Task: estimate the r2SCAN result for Sr substituting for La (15-fold site) in La3Cu (Pnma) (1 in 24).
Answer: density of states within about 0.4 eV of the Fermi level 1.183 states/eV per atom